Simulation summary

LDA predicts that Sr/Ta co-substituted Pca2₁ Hf0.5Zr0.5O2 (Sr on 3.12% of cation sites, Ta on 6.25% of cation sites) (stress-free, one quasi-random Zr15Hf14Ta2SrO64 cell, uniform polarization reversal through the tetragonal structure) (remark: the same calculation in r2SCAN+rVV10 missed its lab check; real films switch at far lower fields) has an ideal coercive field from the steepest point of the switching energy profile, forward of 12.8 MV/cm and an intrinsic coercive field from max. dE/dP along the path, backward switching of 13.2 MV/cm.

r²SCAN ΔSCF on r²SCAN+rVV10 geometries gives an N atom (in C4H13N2OZr; bonded to 2 C and Zr, and to Hf of the surface; one of 2 alike) of the adsorbed product of the step O-Zr(NMe2)3* + H2O → O-Zr(NMe2)2(OH)* + HNMe2 (earlier: Zr(NMe2)4 binds at O-H and loses NMe2 as HNMe2) on hydroxylated (-111) surface of monoclinic HfO2 with 2.3 terminal and 2.3 bridging OH groups per nm² (coverage 0.76 per nm²) (remark: not checked against measurements; the product may have lower forms) a N 1s core-level shift relative to N bonded to 2 C and Zr in gas-phase Zr(NMe2)4 of 0.26 eV, a N 1s core-level shift excluding final-state screening (vs. N coordinated to 2 C and one Zr in Zr(NMe2)4 gas) of 1.24 eV and a final-state contribution to the N 1s core-level shift vs. N bonded to 2 C and Zr in gas-phase Zr(NMe2)4 of -0.98 eV.

PBEsol on HSE06 geometries gives Ga on Sn's site next to a vacancy of O in rutile SnO2 (space group P42/mnm) (charge +2, spin 1/2, about Cs symmetry, nucleus: Sn with 6 O at 2.02 to 2.20 Å, 2.2 Å from the atom with the most spin) a ∫(ρ↑ − ρ↓) dV over the atom's Voronoi cell of -0.006 electrons.

r²SCAN gives Ca dissolved in Ru2Al3 (space group No. 139) (rich limits set by the pure elements or spontaneous vacancies, ignoring other compounds) (remark: this method missed its lab check) an equilibrium activation energy Q for diffusion via Ru vacancies in the Ru-rich limit, measured from its lowest-energy site of 6.88 eV and an activation energy for Ru-vacancy-mediated diffusion at equilibrium under Al-rich conditions, referenced to the most stable site of 3.05 eV.

PBEsol ΔSCF on r²SCAN+rVV10 geometries gives a surface Zn atom (bonded to 5 O, and to Cl of the adsorbate; 0.9 Å below the adsorbate-free surface's top heavy atom) beside intact adsorbed AlCl3 on hydroxyl-terminated wurtzite ZnO(0001) with bridging OH at a surface density of 5.6 nm⁻² (coverage 0.92 per nm²) (remark: its lab check passed, but had no case like this; the slab has an unscreened polarization field; partly dissociated, with a bond stretched by over 18%; the slab's own field lowers the top's lines by roughly 0.2 eV against the substrate's; at best metastable, as a reacted form is lower; a bond of the surface opens) a binding energy offset of the zinc 2p3/2 photoemission peak from the substrate's own peak of -0.03 eV.

rev-vdW-DF2 on r²SCAN+rVV10 geometries predicts that the reaction La-O + NH3 → La-NH2 + H-O of one molecule with one La-O bond in a-La2O3 (mean over 3 typical bonds) (remark: barely checked against measurements; a learned potential made the glass; probably about 0.2 eV too low, to judge by coupled cluster on molecules; the search is unsure in glasses with a metal; at some sites the attacked bond doesn't fully break; at some sites a higher saddle may lie on the way; at some sites it includes a lasting rearrangement of the glass) has a transition state energy E_TS (referenced to the free gas and pristine glass) of 1.13 eV.

RPBE gives C at a vacancy of Cu near Cu on Al's site in Cu3Al (space group Pmmn) (with the a axis shorter than b) (remark: not checked against measurements) a formation energy relative to that of interstitial C next to a vacancy of Al of -0.29 eV.

PBEsol ΔSCF on r²SCAN+rVV10 geometries predicts that a C atom (bonded to H and 2 C; C-C 1.38 to 1.43 Å) of intact adsorbed Ru(EtCp)2 on bare Si0.5Ge0.5(100) slab with surface dimers buckled in a p(2 × 2) pattern (coverage 0.82 per nm²) (remark: its lab check passed, but had no case like this; one random arrangement of the alloy; partly dissociated, with a bond stretched by over 18%; less sure, as electrons probably drifted into a level that the hole pulls down) has a BE(C 1s) relative to E_vac of the surface prior to adsorption (single-line experimental calibration) of 289.06 eV.

TASK gives near-interfacial V_O defect with one Cl atom added, a-HfO2 on a-SiO2 (1.2 Å into the amorphous HfO2 from interface 1) (remark: one site in one model; the glass itself may hold the carrier; includes a wider rearrangement of the stack; the same calculation in HSE06 missed its lab check) an E(+1/-1) − E_V, with E_V of amorphous HfO2 of 4.56 eV.

HSE06-D3//r²SCAN+rVV10 gives XeF2 on CH3-terminated Si(111), all top-layer Si dangling bonds capped by CH3 (coverage 0.87 per nm², intact) (remark: not checked against measurements; the gap nearly closes, so it's sensitive to the cell and method; at best metastable, as a reacted form is lower in r2SCAN+rVV10) a binding energy to the surface (negative if bound) of -0.23 eV.

r²SCAN with half a core hole predicts that an O atom (neighbours In at 2.13 Å (which has 5 O), In at 2.16 Å (6 O), In at 2.21 Å (6 O), In at 2.35 Å (5 O)) in a-InGaZnO (In:Ga:Zn = 3:2:1) (defect-free, quenched sample 4, 1 eV broadening, energy scale calibrated to ZnO's measured peak) (remark: such values missed their lab check; a learned potential made the glass) has a photon energy at which the O K-edge absorption cross section first reaches 0.25 Mb of 531.41 eV, an O K-edge XAS intensity-weighted average energy (IWAE, 528–548 eV) of 538.31 eV, an O K-edge XAS peak position (1st of 4 peaks) of 533.4 eV, a hν at the 2nd of 4 O K-edge absorption maxima of 536.1 eV, an oxygen K-edge NEXAFS peak position (3rd peak out of 4) of 538.2 eV and an E_peak (O K-edge XAS, peak 4 of 4) of 540.8 eV.

r²SCAN+rVV10 predicts that an O atom (in C2H5O2; bonded to H and C; donating an H bond to O) of reacted acetic acid (turned into C2H5O2 (with H from the slab, on Si)) on α-cristobalite SiO2(101) with 4.9 Si-H sites per nm² (coverage 0.61 per nm²) (remark: other products may be lower) has an O-H bond distance of 0.97 Å, an O-C bond distance of 1.40 Å, a H···O distance as donor D in D–H···O of 2.25 Å and a z coordinate relative to the highest non-hydrogen atom of the slab without adsorbate of 1.8 Å.